Computed values

Compound & Symmetry & Case & Method & Remark & Result \\
\hline
Co5Ni & P-62m & (10-10) surface, 3.7 Å film & r²SCAN+rVV10 & - & near-Fermi-level density of states (DOS, window half-width ≈ 0.2 eV) 0.743 states/eV per atom; spin polarization near the Fermi level -65.65 %; largest on-site spin moment 2.131 μB \\
(100)-oriented Ge1 La1 P1 Ru2 surface & I4mm & 4.1 Å thick layer & DFT-HSE06 & doubtful & near-Fermi-level density of states (DOS, window half-width ≈ 0.2 eV) 0.571 states/eV per atom \\